[hybrid DFT (HSE06)] Si, substitutional Au atom, most stable geometry for each charge state (remark: the spin is unsure): transition level above the valence band top at a hydrostatic volume change of -1.5% (+1/0) = 0.323 eV, transition level above the valence band top at a hydrostatic volume change of +1.5% (+1/0) = 0.324 eV, transition level above the valence band top at -2% biaxial strain in the (001) plane in the most favourable orientation (+1/0) = 0.330 eV, transition level above the valence band top at +2% biaxial strain in the (001) plane in the most favourable orientation (+1/0) = 0.095 eV, transition level above the valence band top at +1% strain under uniaxial stress along [110] in the most favourable orientation (+1/0) = 0.244 eV
[hybrid DFT (HSE06)] AlN, Mn replacing Al, most stable geometry for each charge state (remark: not checked against measurements): transition level above the valence band top at a hydrostatic volume change of -1.5% (+1/0) = 1.365 eV, transition level above the valence band top at a hydrostatic volume change of +1.5% (+1/0) = 1.284 eV, transition level above the valence band top at -2% biaxial strain in the (001) plane (+1/0) = 1.622 eV, transition level above the valence band top at +2% biaxial strain in the (001) plane (+1/0) = 1.015 eV, transition level above the valence band top at -1% strain under uniaxial stress along [100] in the most favourable orientation (+1/0) = 1.419 eV, transition level above the valence band top at +1% strain under uniaxial stress along [100] in the most favourable orientation (+1/0) = 1.305 eV